Computed values

According to r²SCAN, amorphous Zr50N31Al19 (remark: a learned potential made the glass) has a harmonic phonon specific heat at 500 K of 0.424 kJ/(kg K) and a harmonic phonon specific heat at 600 K of 0.433 kJ/(kg K). At the r²SCAN+rVV10 level, Zr0.58Ta0.36Ti0.06O2.18 glass (remark: a learned potential made the glass) shows a harmonic phonon specific heat at 100 K of 0.153 kJ/(kg K), a harmonic phonon specific heat at 150 K of 0.234 kJ/(kg K), a harmonic phonon specific heat at 200 K of 0.298 kJ/(kg K), a harmonic phonon specific heat at 250 K of 0.346 kJ/(kg K), a harmonic phonon specific heat at 300 K of 0.381 kJ/(kg K) and a harmonic phonon specific heat at 400 K of 0.427 kJ/(kg K). According to r²SCAN, glassy W0.76Al0.18Nb0.06 (remark: a learned potential made the glass; some cells are partly ordered) has a harmonic phonon specific heat at 100 K of 0.107 kJ/(kg K), a harmonic phonon specific heat at 150 K of 0.132 kJ/(kg K), a harmonic phonon specific heat at 200 K of 0.145 kJ/(kg K), a harmonic phonon specific heat at 250 K of 0.152 kJ/(kg K), a harmonic phonon specific heat at 300 K of 0.156 kJ/(kg K) and a harmonic phonon specific heat at 400 K of 0.160 kJ/(kg K). According to r²SCAN+rVV10, InSnGaOx glass (In:Sn:Ga = 64:24:12) (remark: a learned potential made the glass) has a harmonic phonon specific heat at 500 K of 0.433 kJ/(kg K) and a harmonic phonon specific heat at 600 K of 0.446 kJ/(kg K). At the r²SCAN+rVV10 level, Si-N-C glass (30 at.% N and 25 at.% C, balance Si, 2.381 g/cc) (remark: a learned potential made the glass) shows a harmonic phonon specific heat at 100 K of 0.177 kJ/(kg K), a harmonic phonon specific heat at 150 K of 0.346 kJ/(kg K), a harmonic phonon specific heat at 200 K of 0.504 kJ/(kg K), a harmonic phonon specific heat at 250 K of 0.639 kJ/(kg K), a harmonic phonon specific heat at 300 K of 0.749 kJ/(kg K) and a harmonic phonon specific heat at 400 K of 0.907 kJ/(kg K). According to r²SCAN+rVV10, amorphous C62H21Si17 at 2.788 g/cm³ (remark: a learned potential made the glass; the glass is under strong stress) has a harmonic phonon specific heat at 500 K of 1.21 kJ/(kg K) and a harmonic phonon specific heat at 600 K of 1.36 kJ/(kg K). At the r²SCAN+rVV10 level, Hf0.59Al0.18Zr0.18Ti0.05O1.91 glass (remark: a learned potential made the glass) shows a harmonic phonon specific heat at 500 K of 0.402 kJ/(kg K) and a harmonic phonon specific heat at 600 K of 0.417 kJ/(kg K). At the r²SCAN+rVV10 level, amorphous Ta60Si40 oxide (remark: a learned potential made the glass) shows a harmonic phonon specific heat at 100 K of 0.147 kJ/(kg K), a harmonic phonon specific heat at 150 K of 0.219 kJ/(kg K), a harmonic phonon specific heat at 200 K of 0.276 kJ/(kg K), a harmonic phonon specific heat at 250 K of 0.322 kJ/(kg K), a harmonic phonon specific heat at 300 K of 0.358 kJ/(kg K) and a harmonic phonon specific heat at 400 K of 0.409 kJ/(kg K). According to r²SCAN+rVV10, Te0.63Si0.32Se0.05 glass (remark: a learned potential made the glass) has a harmonic phonon specific heat at 500 K of 0.259 kJ/(kg K) and a harmonic phonon specific heat at 600 K of 0.262 kJ/(kg K). According to r²SCAN+rVV10, Te0.67Ge0.24Ag0.09 glass (remark: a learned potential made the glass) has a harmonic phonon specific heat at 500 K of 0.219 kJ/(kg K) and a harmonic phonon specific heat at 600 K of 0.220 kJ/(kg K). According to r²SCAN+rVV10, amorphous Si69Zr24B7 oxynitride with 30% N (remark: a learned potential made the glass) has a harmonic phonon specific heat at 500 K of 0.790 kJ/(kg K) and a harmonic phonon specific heat at 600 K of 0.840 kJ/(kg K). At the r²SCAN+rVV10 level, amorphous B51Si49 oxide (remark: a learned potential made the glass) shows a harmonic phonon specific heat at 100 K of 0.301 kJ/(kg K), a harmonic phonon specific heat at 150 K of 0.451 kJ/(kg K), a harmonic phonon specific heat at 200 K of 0.582 kJ/(kg K), a harmonic phonon specific heat at 250 K of 0.697 kJ/(kg K), a harmonic phonon specific heat at 300 K of 0.797 kJ/(kg K) and a harmonic phonon specific heat at 400 K of 0.957 kJ/(kg K). According to r²SCAN+rVV10, Hf0.61Ba0.39O1.61 glass (remark: a learned potential made the glass) has a harmonic phonon specific heat at 100 K of 0.140 kJ/(kg K), a harmonic phonon specific heat at 150 K of 0.192 kJ/(kg K), a harmonic phonon specific heat at 200 K of 0.230 kJ/(kg K), a harmonic phonon specific heat at 250 K of 0.258 kJ/(kg K), a harmonic phonon specific heat at 300 K of 0.278 kJ/(kg K) and a harmonic phonon specific heat at 400 K of 0.303 kJ/(kg K). At the r²SCAN+rVV10 level, O-Hf glass (33.3 at.% Hf, balance O) (remark: a learned potential made the glass) shows a harmonic phonon specific heat at 100 K of 0.114 kJ/(kg K), a harmonic phonon specific heat at 150 K of 0.169 kJ/(kg K), a harmonic phonon specific heat at 200 K of 0.213 kJ/(kg K), a harmonic phonon specific heat at 250 K of 0.245 kJ/(kg K), a harmonic phonon specific heat at 300 K of 0.269 kJ/(kg K) and a harmonic phonon specific heat at 400 K of 0.300 kJ/(kg K). According to r²SCAN+rVV10, S0.73Ge0.27 glass (remark: a learned potential made the glass) has a harmonic phonon specific heat at 100 K of 0.289 kJ/(kg K), a harmonic phonon specific heat at 150 K of 0.382 kJ/(kg K), a harmonic phonon specific heat at 200 K of 0.443 kJ/(kg K), a harmonic phonon specific heat at 250 K of 0.482 kJ/(kg K), a harmonic phonon specific heat at 300 K of 0.508 kJ/(kg K) and a harmonic phonon specific heat at 400 K of 0.536 kJ/(kg K). At the r²SCAN+rVV10 level, carbon-hydrogen glass (57 at.% C and 43 at.% H, 2.481 g/cc) (remark: a learned potential made the glass; the glass is under strong stress) shows a harmonic phonon specific heat at 100 K of 0.0953 kJ/(kg K), a harmonic phonon specific heat at 150 K of 0.232 kJ/(kg K), a harmonic phonon specific heat at 200 K of 0.402 kJ/(kg K), a harmonic phonon specific heat at 250 K of 0.592 kJ/(kg K), a harmonic phonon specific heat at 300 K of 0.796 kJ/(kg K) and a harmonic phonon specific heat at 400 K of 1.20 kJ/(kg K).